Simulation summary

Hg2Zn3Te5 (space group R3m), (11-20) surface, 4.4 Å film; PBEsol; electron affinity 3.5 eV
NbFeGe2 (space group P4/nmm), substitutional vanadium impurity at the Nb site, site fraction 1/8; PBEsol; substitution energy 0.7 eV
Ga8N7P (space group Cm); r²SCAN+D3(BJ)-ATM; computed largest Eg near the Fermi energy 1.182 eV; computed E_LUMO − E_HOMO 1.182 eV
Au2ThSi2 (space group I4/mmm); PBEsol; average volume per atom 19 A^3/atom
ZnCoRhTa (space group F-43m); PBEsol+DMFT; max. long-lived d moment (PM state) 0.487 μB; max. d-shell μ_inst 1.472 μB
Zn2Ag2La, (100)-oriented film, film thickness ~8 Å, plane indexed on the ordered lattice; SOGGA; electronic DOS in a window of about ±0.2 eV centered on the Fermi energy 0.598 states/eV per atom
InAg3Mg2 (space group Cmmm); rMGGAC; electronic DOS in a window of about ±0.4 eV centered on the Fermi energy 0.232 states/eV per atom
Sr5S4Se (space group C2/m), (100) surface, 6.1 Å film; PBEsol; electron affinity 2.9 eV
TaMo3Se4Te4 (space group P1), neutral Te interstitial, 24-atom cell, from the pure elements; r²SCAN+rVV10 (remark: doubtful: the cells may differ in a second way, such as a distortion that only some of them made, so their differences needn't come from the stated change); formation enthalpy 2.5 eV
Ni2PdCoFe4 (space group I4mm); PBEsol; vt (polycrystal) 3.124 km s⁻¹; θD from elastic constants 462.2 K
RhZrMg2 (space group P4mm), neutral Mg vacancy (12-fold site), supercell of 32 atoms; r²SCAN; electronic DOS in a window of about ±0.4 eV centered on the Fermi energy 0.633 states/eV per atom
(100) FeTi2 surface (space group I4/mmm), t_film = 8.9 Å; CHGNet 0.3.0 (machine-learned potential); γ_surf 1.8 J m⁻²
Sr2ZnAl3 (space group Cm), Ca substituting for Sr (site 2 of 2), 1 in 8; PBEsol; electronic DOS in a window of about ±0.4 eV centered on the Fermi energy 0.445 states/eV per atom
Hf2CrN3 (space group Immm); SOGGA11; electronic DOS in a window of about ±0.4 eV centered on the Fermi energy 0.365 states/eV per atom; degree of spin polarisation around EF -21.12 %; largest atomic spin magnetic moment 2.054 μB
Ga2MgSrBaAs4 (space group Cm); PBEsol; average volume per atom 24 A^3/atom
MoTaZr2C4 (space group R3m); PBEsol; E_form -0.6 eV per atom